Computed values

Within derived from AMSET without the carriers' screening of phonons (r2SCAN's bands fitted to HSE06's, with spin-orbit coupling), and from the phonons' Boltzmann equation (r2SCAN+rVV10), Cd3BeS4 (I-42m) is found to have a peak figure of merit with holes at 900 K for the lattice scaled from 300 K of 0.558.